Calculated properties

FeV11 (space group C2/m), neutral Vac_V (site 2 of 5), 24-atom simulation cell by GGA-PBEsol -> density of states within about 0.4 eV of the Fermi energy 1.337 states/eV per atom
NiCoMn2 (space group I-4m2) by MEAM (force field) -> volume 11.6 A^3/atom